crystal	space group	theory	imaginary part of the interband dielectric function at 3 eV	imaginary part of the interband dielectric function at 5 eV
BaIn3Ge2	C2/m, no. 12	DFT-r2SCAN	19	4.6